crystal & space group & system & theory & remark & energy relative to the P3m1 order with 17% unlike pairs [meV/atom] \\
\hline
GaAlN$_{2}$ & P3m1 & P3m1 site ordering, fraction of unlike pairs = 50% & DFT-LDA & doubtful: it includes the strain energy of another functional's geometry & 1.484 \\
MgZnO$_{2}$ & P3m1 & P3m1 site ordering, fraction of unlike pairs = 33% & MACE-MPA-0 (machine-learned potential) & - & -3.469 \\